Task: estimate the r2SCAN result for the (010) surface plane of Tl2SiO5 (Pnnm).
Answer: surface energy 0.7 J/m2

Task: estimate the HSE06 result for Sr3La(BO3)3 (R-3).
Answer: calculated band gap 5.6 eV

Task: estimate the r2SCAN result for Na2BaCrO5 (I4/mcm).
Answer: volume 15 Å³/atom

Q: What does r2SCAN give for Lu16Ti15TeO56 (R-3m)?
A: The energy of formation is -3.5 eV/atom.